We ran vdW-DF3-opt2 on hexagonal NaLiO [P6<sub>3</sub>/mmc, no. 194] and found that its magnetization M is 0.00 μB per atom.
When monoclinic AlVO<sub>4</sub> [P2/c, no. 13] is calculated with r2SCAN+rVV10, the formation energy from the elements is -2.86 eV per atom.